Computed values

Compound	Symmetry	System	Theory	Result
MoSi2	I4/mmm	Os migration by the vacancy mechanism, on Mo's site, paired with a vacancy of Mo	r2SCAN meta-GGA	QTAIM (Bader) net atomic charge of Os at the saddle point -1.25 e; m_Os at the TS 0 Bohr magnetons; defect relaxation volume in the saddle-point configuration 5.7 Å^3; d_min(Os-Si) at the TS 2.54 Å; d_min(Os-Mo) at the TS 3.10 Å
niobium subnitride (Nb2N)	P-31m	osmium hopping between interstitial positions	r2SCAN meta-GGA	QTAIM (Bader) net atomic charge of Os at the saddle point -1.29 e; m_Os at the TS 0 Bohr magnetons; defect relaxation volume in the saddle-point configuration 18.1 Å^3; d_min(Os-Nb) at the TS 2.23 Å; d_min(Os-N) at the TS 2.80 Å
TaN	P-62m	interstitial Os	r2SCAN meta-GGA	net Bader charge of osmium -1.36 e; Os site moment, m(Os) 0 Bohr magnetons; relaxation volume 23.2 Å^3; shortest Os-N interatomic distance 2.24 Å; shortest Os-Ta interatomic distance 2.25 Å
titanium diboride (TiB2)	P6/mmm	osmium hopping between interstitial positions	r2SCAN meta-GGA	QTAIM (Bader) net atomic charge of Os at the saddle point -0.70 e; m_Os at the TS 0 Bohr magnetons; defect relaxation volume in the saddle-point configuration 25.6 Å^3; d_min(Os-Ti) at the TS 1.99 Å; d_min(Os-B) at the TS 2.08 Å